{"compound": "ordered Ba0.5Sr0.5Ca2P2", "space_group": "C2/m", "method": "LDA", "remark": "doubtful", "mean electron mass [electron masses]": 0.60}
{"compound": "Ba2Cu3AuP8", "space_group": "C2", "method": "r2SCAN", "mean electron mass [electron masses]": 0.29}
{"compound": "CsRb2Ag3AsP", "space_group": "R3m", "method": "r2SCAN", "mean electron mass [electron masses]": 0.34}
{"compound": "Rb2CdF4", "space_group": "I4/mmm", "method": "LDA (VWN)", "mean electron mass [electron masses]": 0.50}
{"compound": "YGaI4", "space_group": "C2/m", "method": "HISS", "remark": "doubtful", "mean electron mass [electron masses]": 0.78}
{"compound": "ordered ZrIBr0.25Cl0.75", "space_group": "P1", "method": "r2SCAN+D3(BJ)", "remark": "doubtful", "mean electron mass [electron masses]": 0.88}
{"compound": "NbNO", "space_group": "C2/m", "method": "mBJ", "mean electron mass [electron masses]": 1.17}
{"compound": "Ge2Bi3SbTe8", "space_group": "Cm", "method": "r2SCAN+rVV10", "remark": "doubtful", "mean electron mass [electron masses]": 0.20}